Calculated properties

| crystal | system | method | shortest manganese-nickel distance [Å] | shortest manganese-aluminum distance [Å] | extra boundary-normal displacement of the grains compared with the clean boundary (positive = expansion) [Å] | magnetic moment of the Mn solute [μ_B] |
|---|---|---|---|---|---|---|
| Ni-site Mn in the Σ5 (210)/[001] symmetric tilt GB of NiAl with the CsCl structure | solute coverage of 1.36 nm⁻² | r2SCAN | 2.42 | 2.53 | 0.06 | 3.47 |